Computed values

Si(111) with a full OH monolayer on the surface Si atoms, after 5.2 nm⁻² of the OH have been replaced by Cl, removal of one surface atom as SiCl4(g), 1.15 nm² cell
functional: RPBE//r²SCAN+rVV10
remark: not checked against measurements; an upper bound
removal energy (at the easiest site found, with any ligands taken from the surface): 4.78 eV

α-germanium, arsenic–vacancy pair (As_Ge–Va_Ge), net spin 1 μB at charge -2 and 0 μB at charge -3
functional: HISS
mass-weighted displacement ΔQ between the charge states (-2/-3): 2.67 amu^½ Å
largest displacement of an atom between the charge states (-2/-3): 0.13 Å

periclase (magnesia), osmium substituting for magnesium (Os_Mg), net spin 0 μB at charge 0 and 1 μB at charge -1
functional: HSE
remark: from an extrapolated curve; such values missed their lab check
relaxation energy (charge -1, from the geometry of charge 0): 1.78 eV
Huang Rhys factor (charge -1, from the geometry of charge 0): 30

amorphous Ga-Zn oxide (Ga:Zn = 1:5), O atom (bonded to 2 Ga and 1 Zn; 3.64 Å from the defect) at interstitial H (charge -1; as a hydroxyl; nearest metals Zn at 2.5 Å, Zn at 2.5 Å, Zn at 2.6 Å, Zn at 2.6 Å and Zn at 2.9 Å)
functional: HSE06 on r²SCAN geometries
remark: such values missed their lab check; a learned potential made the glass; it may ionize in a larger cell; metals trap two of the electrons, and in HSE06 such forms are almost never as stable as charge +1; includes a lasting rearrangement of the glass
quadrupole coupling C_Q of ¹⁷O: 5.51 MHz

amorphous In-Ga-Zn oxide (In:Ga:Zn = 2:3:1), O atom (neighbours Ga at 1.82 Å (which has 4 O), In at 2.13 Å (5 O), In at 2.15 Å (6 O); 3.06 Å from the defect) at interstitial H (charge -1; as H on metal; nearest metals In at 1.9 Å, In at 2.0 Å, Ga at 2.7 Å, In at 3.1 Å and Zn at 3.2 Å)
functional: LAK on r²SCAN geometries
remark: such values missed their lab check; a learned potential made the glass; usually not the lowest form at this charge; includes a lasting rearrangement of the glass
quadrupole coupling C_Q of ¹⁷O: 4.48 MHz
field-gradient asymmetry η: 0.40

clean GaN(10-10) slab, C atom (bonded to H and 2 C, and to Ga of the surface) of intact adsorbed hexafluoroacetylacetone (enol), coverage 1.01 per nm²
functional: PBEsol ΔSCF on r²SCAN+rVV10 geometries
remark: its lab check passed, but had no case like this; at best metastable, as a reacted form is lower
core-level C 1s binding energy (from the vacuum level of the adsorbate-free surface, calibrated to one measured line): 289.73 eV

hydroxylated beta-Ga2O3 (010) surface with 5.8 terminal and 5.8 bridging OH groups per square nanometre, reaction O-Sn(tBu)(NMe2)2* + H2O → O-Sn(tBu)(NMe2)(OH)* + HNMe2 (co-reactant's ligand exchange; following O-H* + Sn(tBu)(NMe2)3 → O-Sn(tBu)(NMe2)2* + HNMe2; the grafted Sn is bonded to one O and one OH of the surface), 1.37 nm² cell
functional: r²SCAN+rVV10
length of the new Sn-O bond in the product: 2.01 Å
length of the new H-O bond in the product: 0.97 Å

polar orthorhombic (Pca21) ZrO2 with Ca on 6.25% of the cation sites and compensating vacancies on 3.12% of the O sites, clamped to the polar phase's (111) plane at 0% biaxial strain, in its own lowest orientation, one quasi-random Zr30Ca2O62 cell
functional: r²SCAN+rVV10
remark: the best-oriented polar phase is strongly distorted
effective coordination number of Ca: 6.9
mean bond length of Ca: 2.376 Å
effective coordination number of Zr: 6.6
mean bond length of Zr: 2.145 Å
effective coordination number of O: 3.4
mean bond length of O: 2.152 Å

Ba4Hf3O10 in the Ruddlesden-Popper structure, (001) film at +2% biaxial strain, space group Cmce, the ideal Ruddlesden-Popper cell's axes a ≤ b
functional: DFT-LDA
remark: the same calculation in r2SCAN+rVV10 missed its lab check; functionals give different space groups; r2SCAN+rVV10 missed a lab check of how strain shifts anatase's soft mode
soft-mode frequency along a: 79 cm-1
soft-mode frequency along b: 79 cm-1
soft-mode frequency along c: 113 cm-1
soft-mode share of the ionic permittivity along a: 0.44
soft-mode share of the ionic permittivity along b: 0.44
soft-mode share of the ionic permittivity along c: 0.19

CH3 adsorbed on Al-terminated γ-TiAl(110) precovered with 15.3 Al per nm², 1.37 nm² cell
functional: rev-vdW-DF2
net Bader charge on the adsorbate: -0.71 e
work function change on adsorption: 0.01 eV
highest harmonic wavenumber of the adsorbate: 3010 cm-1

interstitial Ga atom in the vicinity of the a-Al2O3/a-InGa3Zn2O8 interface, 1.8 Å into the amorphous InGa3Zn2O8 from interface 1, bonded to 4 O at charge +3, bonded to 3 O + 1 Zn at charge +1
functional: r²SCAN
remark: one site in one model; shallow levels aren't counted; includes a wider rearrangement of the stack; its depth differs with its charge
stable charge across the gap of amorphous InGa3Zn2O8: 3 e

the reaction RuO4* → RuO3* + O* on Ru(0001) precovered with 5.9 CH3 per nm², 1.02 nm² cell
functional: optB88-vdW//rev-vdW-DF2
remark: the same calculation in rev-vdW-DF2 missed its lab check on clean surfaces' barriers; any barrier to entering the layer is left out
energy of the transition state relative to the gas-phase reactant: -3.96 eV

the aqueous cleavage of the Si-O bond of SiF3-OSiH3 (a cluster model of SiO2) by acetic acid, 3 further explicit waters, etchant at 1 mol/L, associative path
functional: B3LYP-D4/C-PCM
remark: this method missed its lab check
Gibbs energy rise at 25 °C (between the two points that set ωB97M-V's barrier): 60.0 kJ/mol

W (space group Im-3m), step along [-111] on the (211) surface, unreconstructed, one layer high, from the vicinal (312) surface with terraces 6.7 Å wide
functional: r²SCAN+rVV10 on rescaled PBEsol geometries
remark: such dipoles came out smaller than the few measured ones
step dipole moment per period (positive if it lowers the work function): -0.045 D

diamond (carbon), iridium at a substitutional site (Ir_C), net spin 0 μB at charge +1 and 1 μB at charge 0
functional: DD-r²SCAN
remark: such values missed their lab check
emission width at 0 K (electron capture at charge +1): 0.20 eV
emission width at 0 K (hole capture at charge 0): 0.24 eV

(0001) surface of β-Si3N4 covered with 6.0 F/nm² and 6.0 NH/nm², etch step (*N)SiF3 + Cl(g) → *N• + SiClF3(g) (Cl• breaking the last Si-N back bond, from the Si side; once the site has reacted with 2 HF), 1.50 nm² cell
functional: transition-state theory on HSE06-D3(BJ)//r²SCAN+rVV10 with a ωB97M-V cluster correction
remark: r2SCAN+rVV10 missed its lab check on barriers; semilocal DFT tends to lower or remove radicals' barriers; without the halogen atom's spin-orbit coupling
log10 of the rate of crossing the barrier in s⁻¹ (from the gas at 1 Torr, per free site, 25 °C): -3.4
log10 of the rate of crossing the barrier in s⁻¹ (from the gas at 1 Torr, per free site, 250 °C): -0.4
log10 of the rate of crossing the barrier in s⁻¹ (from the gas at 1 Torr, per free site, 600 °C): 1.3

Al(N(CH3)2)3Br* → Al(N(CH3)2)2Br* + N(CH3)2* on the Al-terminated D0₂₃ ZrAl3(110) surface
functional: rev-vdW-DF2
Al-N distance in the transition state (breaking bond): 2.74 Å
magnitude of the transition state's imaginary frequency (rigid slab): 74 cm-1
net Bader charge on the adsorbate in the transition state: -1.64 e
zero-point correction to the forward barrier: -0.05 eV

amorphous phase of In-Ga-Zn-O with 5:1:6 cation stoichiometry, O atom (bonded to 1 In and 3 Zn; 3.92 Å from the defect) at interstitial H (charge +1; as a hydroxyl; nearest metals Zn at 2.5 Å, Zn at 2.5 Å, Zn at 2.5 Å, Zn at 2.6 Å and Zn at 2.8 Å)
functional: HSE06 on r²SCAN geometries
remark: such values missed their lab check; a learned potential made the glass; includes a lasting rearrangement of the glass
quadrupole coupling C_Q of ¹⁷O: 1.28 MHz

Ir_3/m-ZrO2(-111) (clean surface), unreacted with the surface
functional: r²SCAN+rVV10
remark: this method missed its lab check; rests on an intact structure that is metastable against reacting with the surface
energy of the heaped or upright form less the flat-lying form: -0.67 eV

the gas-phase ligand exchange Hf(N(CH3)2)3Cp + BH3 → HfH(N(CH3)2)2Cp + BH2N(CH3)2
functional: transition-state theory with Eckart tunneling on r²SCAN-D4//ωB97X-D3(BJ)
remark: not checked against measurements; in ωB97M-V at 300 °C it's limited by collisions, so only an upper bound; overstated, as the saddle lies below the reactants
log10 of the rate constant in cm³ molecule⁻¹ s⁻¹ (100 °C, high-pressure limit): -9.2
log10 of the rate constant in cm³ molecule⁻¹ s⁻¹ (200 °C, high-pressure limit): -9.2
log10 of the rate constant in cm³ molecule⁻¹ s⁻¹ (300 °C, high-pressure limit): -9.1
log10 of the rate constant in cm³ molecule⁻¹ s⁻¹ (400 °C, high-pressure limit): -9.1

hafnium zirconate (space group Pc, no. 7), nitrogen–nitrogen complex (N_O–N_O), polar orthorhombic phase, Hf and Zr in alternate (001) planes, charge -1, spin 1/2, on the O site with 2 Hf and 1 Zr at a mean 2.11 Å and the O site with 2 Hf and 2 Zr at a mean 2.19 Å, about C1 symmetry, nucleus: Zr with 5 O at 2.06 to 2.29 Å and 2 N at 2.09 to 2.21 Å, 2.21 Å from the atom with the most spin
functional: PBEsol on HSE06 geometries
remark: this charge is never the stable one; the isotropic part lacks core polarization
axial ⁹¹Zr hyperfine coupling b (A∥ = a + 2b): -0.03 MHz

amorphous In-Ga-Zn oxide (In:Ga:Zn = 1:2:1), Zn atom (bonded to 4 O; 3.50 Å from the defect) at interstitial H (charge -1; as a hydroxyl; nearest metals Ga at 2.5 Å, In at 2.7 Å, In at 3.0 Å, Ga at 3.1 Å and Zn at 3.1 Å)
functional: r²SCAN
remark: such values missed their lab check; a learned potential made the glass; it may ionize in a larger cell; metals trap two of the electrons, and in HSE06 such forms are almost never as stable as charge +1
quadrupole coupling C_Q of ⁶⁷Zn: 30.7 MHz
field-gradient asymmetry η: 0.28

amorphous SiO2 (densified) containing one interstitial Mo atom, charge +3, mean over cells' lowest sites
functional: r²SCAN
remark: this method missed its lab check; the glass is a bond-switching model
distance from Mo to its nearest atom: 2.02 Å

hafnium orthosilicate (space group I4_1/amd, no. 141), cobalt substituting for hafnium (Co_Hf), charge -2, spin 3/2, about Cs symmetry, nucleus: Co with 6 O at 2.05 to 2.33 Å, part of the defect and with the most spin
functional: HSE
remark: transition-metal guests' couplings missed their lab check; the orbital term is left out, and may be large
isotropic ⁵⁹Co hyperfine coupling a: -176 MHz
axial ⁵⁹Co hyperfine coupling b (A∥ = a + 2b): -12.3 MHz